Formula; Symmetry; System; Method; Result
Nb₈TaZr₃; R3m; same cell size and shape as Zr₃TaCr₈; HISS; theoretical electronic band gap 0.00 eV
InCu₄Au; Cmmm; same cell size and shape as AuAg₄In; HLE17; theoretical electronic band gap 0.00 eV
BaLaFe2O6; P4/mmm; -; PBEsol+SOC; "DOS near EF (about ±0.2 eV) 0.359 states/eV per atom; maximum local spin moment 2.873 μ_B; largest absolute orbital contribution to an atom's magnetic moment 0.049 μ_B"
Sn₃HfS₆Se₂; P3m1; -; SOGGA; hole effective mass (harmonic mean over directions) 0.496 m₀